## Li2NbO3 (R-3c)
r2SCAN meta-GGA results
shear modulus: 91 GPa
Young's modulus: 228 GPa

## orthorhombic VTi2Sr3N6 (Pmmn)
GGA-PBEsol results
density: 4.91 g/cm³
energy above competing phases: 62 meV/atom
states at Fermi level: 0.21 per eV per atom

## orthorhombic CoK3O2 (Pnma)
r2SCAN meta-GGA results
magnetic moment: 0.00 μB per atom

## monoclinic BC8N (Cc)
diffusion Monte Carlo on cohesion (with LDA's fixed nodes) results
cohesive energy by diffusion Monte Carlo: 7.40 eV per atom

## monoclinic ZrCr2MgTe5 (C2/m)
r²SCAN+rVV10 results
formation energy: -0.69 eV per atom

## trigonal MoFeF6 (P-3m1), (10-10) facet
r²SCAN+U results
ionization energy: 7.52 eV

## orthorhombic MnLaSi2 (Cmcm)
r2SCAN meta-GGA results
shear modulus: 62 GPa
Young's modulus: 150 GPa

## orthorhombic Pd5CoSi2 (Pmc21), (011) facet
r2SCAN meta-GGA results
surface energy: 1.57 J/m²

## monoclinic ScSbSe2 (C2/m)
r²SCAN+rVV10 results
density: 5.04 g/cm³
energy above competing phases: 50 meV/atom
cohesive energy: 4.35 eV/atom
states at Fermi level: 0.04 per eV per atom

## Al2HfS5 (Cmc21)
r²SCAN+rVV10 results
formation energy: -1.41 eV per atom

## cubic ScFr3F6 (Fm-3m)
r2SCAN meta-GGA results
density: 5.87 g/cm³
energy above competing phases: 10 meV/atom

## orthorhombic Sn3AlSb3 (Pnma)
r²SCAN+rVV10 results
magnetic moment: 0.00 μB per atom

## monoclinic GaSrO (P21/m)
r2SCAN meta-GGA results
formation energy: -1.90 eV per atom

## Ga2TiS4 (P-3m1)
r²SCAN+rVV10 results
remark: the magnetic order is undecided
largest atomic moment: 1.09 μB
magnetisation: 0.00 T
size of the spin polarisation at Fermi level: 0.00 %

## rhombohedral V5O6 (R-3)
r²SCAN+U results
shear modulus: 105 GPa
Young's modulus: 263 GPa

## hexagonal Mn3Zr2Si (P63/mmc), double counting: fixed, bands: r2scan, kelvin: 600
r²SCAN+DMFT at 600 K with a fixed double counting results
magnetic ions' share of the states at the poorer edge of the gap by DMFT, taken as 0 if there is no gap or a wide band sets it: 0.00 %

## NiAs-type CoSb
r²SCAN+rVV10 results
largest atomic moment: 0.65 μB
magnetisation: 0.00 T
size of the spin polarisation at Fermi level: 0.00 %
lead of parallel spins over the best other order: -10 meV per magnetic atom

## LaMnF6 (Cmcm)
r²SCAN+U results
formation energy: -3.58 eV per atom

## orthorhombic Cu2SrBaS3 (P212121)
r2SCAN meta-GGA results
volume: 22.6 Å³ per atom

## RhSiSb (P21)
r²SCAN+rVV10 results
volume: 19.3 Å³ per atom

## monoclinic Ni2Ba4O7 (C2/m)
r2SCAN meta-GGA results
formation energy: -2.21 eV per atom

## monoclinic TiMn3Co2Zn4Li2O16 (P21)
r²SCAN+U results
formation energy: -1.97 eV per atom

## hexagonal Ga3Cr2Ti3O (P63/mcm)
r2SCAN meta-GGA results
density: 6.41 g/cm³
energy above competing phases: -37 meV/atom
cohesive energy: 4.55 eV/atom
states at Fermi level: 0.46 per eV per atom

## orthorhombic CoSrSb2S5 (Cmcm)
r2SCAN meta-GGA results
largest atomic moment: 2.27 μB
magnetisation: 0.00 T
lead of parallel spins over the best other order: -54.5 meV per magnetic atom

## Mg2Nb3W5 (R-3m)
r2SCAN meta-GGA results
density: 12.00 g/cm³
energy above competing phases: 49 meV/atom
cohesive energy: 6.25 eV/atom
states at Fermi level: 0.45 per eV per atom

## Sr3La2Sb4 (P41212)
r2SCAN meta-GGA results
calculated least direct gap: 0.97 eV

## tetragonal Al2GeS (I-42d), (102) facet
r2SCAN meta-GGA results
surface energy: 0.82 J/m²

## tetragonal MoTiCrO6 (P42nm)
r²SCANh results
largest atomic moment: 2.42 μB
magnetisation: 0.50 T
lead of parallel spins over the best other order: 5 meV per magnetic atom

## NaRh2NbO6 (P63/m)
r2SCAN meta-GGA results
volume: 11.4 Å³ per atom

## monoclinic Ti4GaO8 (Cm)
r²SCAN+U results
remark: the magnetic order is undecided
largest atomic moment: 0.34 μB
magnetisation: 0.07 T
size of the spin polarisation at Fermi level: 77 %
lead of parallel spins over the best other order: 0.0 meV per magnetic atom

## tetragonal Ca4P2Te (I-42d)
diffusion Monte Carlo on cohesion (with LDA's fixed nodes, against r²SCAN+rVV10) results
correction by diffusion Monte Carlo to the cohesive energy: -0.35 eV per atom

## LaTiN2 (P4/nmm), (001) surface
GGA-PBEsol results
surface energy: 1.43 J/m²